First-principles data

## a rearranged form of amorphous Si3N4 with NH2 and NH, after adsorbing 6.9 HF per nm², 1.16 nm² cell
HSE06//r2SCAN+rVV10 results
remark: a rebuilt layer, which a real surface needn't reach; one patch of a glass that a learned potential made; the starting surface has a lower form
lowest unoccupied level of the slab's upper half (relative to vacuum): -0.92 eV